compound; symmetry; system; functional; remark; result
tungsten trioxide; P2₁/c; Pd incorporated on the W sublattice; DD-RSH-CAM; -; "minimum Pd–O interatomic distance in charge state +1 1.86 angstrom; magnitude of the Pd displacement from its lattice site for defect charge +1 0.44 angstrom; minimum Pd–O interatomic distance in charge state -1 1.89 angstrom; magnitude of the Pd displacement from its lattice site for defect charge -1 0.29 angstrom; minimum Pd–O interatomic distance in charge state -2 1.90 angstrom; magnitude of the Pd displacement from its lattice site for defect charge -2 0.17 angstrom"
ferroelectric LiNbO3; R3c; interstitial Pd; DFT (r2SCAN); this charge state isn't settled; minimum Pd–O interatomic distance in charge state +6 1.94 angstrom